Computed values

intermetallic MgZr<sub>2</sub>Au<sub>3</sub> (110) surface [#123], d<sub>slab</sub> = 8.7 Å by SevenNet-0 (machine-learned potential) => surface formation energy 0.97 J/m^2
intermetallic SrAl (11-20) surface [#166], d<sub>slab</sub> = 6.7 Å by r2SCAN+rVV10 => surface formation energy 0.77 J/m^2
intermetallic PdAuCuSn<sub>2</sub> (11-20) surface [#156], d<sub>slab</sub> = 8.8 Å by hybrid DFT (HSE06) (remark: doubtful: it includes the strain energy of another functional's geometry) => surface formation energy 0.73 J/m^2
intermetallic MnGaSn (001) surface [#139], d<sub>slab</sub> = 6.1 Å by DFT (LDA) (remark: doubtful: it includes the strain energy of another functional's geometry) => surface formation energy 1.10 J/m^2
potassium lithium scandium chloride K<sub>2</sub>LiScCl<sub>6</sub> [#87], (100) surface plane, d<sub>slab</sub> = 3.4 Å by r2SCAN+rVV10 => surface formation energy 0.45 J/m^2
francium gold bromide Fr<sub>5</sub>AuBr<sub>4</sub> [#139], (100) surface plane, d<sub>slab</sub> = 10.3 Å by hybrid DFT (HSE06) => surface formation energy 0.15 J/m^2
intermetallic Au<sub>5</sub>Ag<sub>4</sub>Al (110) surface [#123], d<sub>slab</sub> = 4.2 Å by DFT (PBEsol) => surface formation energy 1.15 J/m^2
intermetallic Hf<sub>3</sub>TiIn (001) surface [#63], d<sub>slab</sub> = 4.4 Å by hybrid DFT (HSE06) (remark: doubtful: it includes the strain energy of another functional's geometry) => surface formation energy 1.60 J/m^2
intermetallic EuIn<sub>4</sub> (110) surface [#12], d<sub>slab</sub> = 8.8 Å by MACE-MPA-0 (machine-learned potential) => surface formation energy 0.55 J/m^2
barium iron cobalt phosphide BaFeCoP<sub>2</sub> [#119], (100) surface plane, d<sub>slab</sub> = 3.7 Å by HSE12s (remark: doubtful: it includes the strain energy of another functional's geometry) => surface formation energy -0.01 J/m^2
Y4CuZn2Ga [R-3m], (11-20) surface, 9.9 Å film by DFT (LDA) (remark: doubtful: it includes the strain energy of another functional's geometry) => surface formation energy 1.25 J/m^2
NaSr<sub>3</sub>Sb<sub>2</sub>H (100) surface [#71], d<sub>slab</sub> = 11.8 Å by r2SCAN+SOC (remark: doubtful: it includes the strain energy of another functional's geometry) => surface formation energy 0.93 J/m^2
Au3Ga2Al [Pmmn], (001) surface, 5.2 Å film by DFT (PBEsol) => surface formation energy 0.76 J/m^2
Pt2Pd8Bi [C2/m], (100) surface, 6.9 Å film by DFT (r2SCAN) => surface formation energy 2.03 J/m^2
intermetallic IrPdCuGa (110) surface [#216], d<sub>slab</sub> = 8.4 Å by r2SCAN+SOC (remark: doubtful: it includes the strain energy of another functional's geometry) => surface formation energy 1.75 J/m^2
intermetallic Ca<sub>2</sub>LaCu<sub>4</sub>Ga<sub>2</sub> (110) surface [#12], d<sub>slab</sub> = 7.8 Å by DFT (r2SCAN) => surface formation energy 1.10 J/m^2
MgZn2S2Te [Imm2], (100) surface, 4.0 Å film by DFT (PBEsol) => surface formation energy 0.32 J/m^2
Sc3SiN [P4/mbm], (100) surface, 12.1 Å film by PET-OMAD-S (machine-learned potential) => surface formation energy 1.33 J/m^2
strontium tin telluride SrSn<sub>2</sub>Te<sub>3</sub> [#71], (100) surface plane, d<sub>slab</sub> = 9.1 Å by BEEF-vdW (remark: doubtful: it includes the strain energy of another functional's geometry) => surface formation energy 0.28 J/m^2
marcasite-type ruthenium dinitride (100) surface, d<sub>slab</sub> = 4.1 Å by TM (remark: doubtful: it includes the strain energy of another functional's geometry) => surface formation energy 2.63 J/m^2
scandium rhodium copper silicide ScRhCuSi<sub>2</sub> [#119], (100) surface plane, d<sub>slab</sub> = 7.7 Å by HISS (remark: doubtful: it includes the strain energy of another functional's geometry) => surface formation energy 1.84 J/m^2
magnesium nickel indium germanide Mg<sub>3</sub>NiIn<sub>3</sub>Ge<sub>2</sub> [#189], (10-10) surface plane, d<sub>slab</sub> = 12.5 Å by hybrid DFT (HSE06) (remark: doubtful: it includes the strain energy of another functional's geometry) => surface formation energy 0.59 J/m^2
Li<sub>2</sub>TlAsS<sub>4</sub> (100) surface [#121], d<sub>slab</sub> = 13.2 Å by rev-vdW-DF2 (remark: doubtful: it includes the strain energy of another functional's geometry) => surface formation energy 0.39 J/m^2
gold aluminum sulfide AuAlS<sub>2</sub> [#84], (101) surface plane, d<sub>slab</sub> = 16.7 Å by WC (remark: doubtful: it includes the strain energy of another functional's geometry) => surface formation energy 0.45 J/m^2
tantalum nickel germanide TaNiGe [#62], (010) surface plane, d<sub>slab</sub> = 5.6 Å by DFT (LDA) (remark: doubtful: it includes the strain energy of another functional's geometry) => surface formation energy 2.90 J/m^2
thallium copper zirconium sulfide Tl<sub>2</sub>Cu<sub>2</sub>ZrS<sub>4</sub> [#12], (010) surface plane, d<sub>slab</sub> = 3.7 Å by PET-MAD-S 1.6 (machine-learned potential) => surface formation energy 0.36 J/m^2
Mn5Si [P-62m], (10-10) surface, 14.7 Å film by DFT (PBEsol) (remark: doubtful) => surface formation energy 3.06 J/m^2
WAg [Cmme], (001) surface, 9.3 Å film by OFR2 (remark: doubtful: it includes the strain energy of another functional's geometry) => surface formation energy 1.14 J/m^2
intermetallic Pt<sub>3</sub>Cu<sub>2</sub>In (010) surface [#65], d<sub>slab</sub> = 18.1 Å by rev-vdW-DF2 (remark: doubtful: it includes the strain energy of another functional's geometry) => surface formation energy 1.60 J/m^2
Hf<sub>2</sub>CSi (11-20) surface [#194], d<sub>slab</sub> = 4.9 Å by DFT (LDA) (remark: doubtful: it includes the strain energy of another functional's geometry) => surface formation energy 2.70 J/m^2
Mg2CdZn2Te5 [I-4m2], (100) surface, 8.9 Å film by hybrid DFT (HSE06) => surface formation energy 0.28 J/m^2
titanium vanadium carbide Ti<sub>2</sub>VC [#194], (11-20) surface plane, d<sub>slab</sub> = 5.9 Å by HSEsol (remark: doubtful: it includes the strain energy of another functional's geometry) => surface formation energy 2.37 J/m^2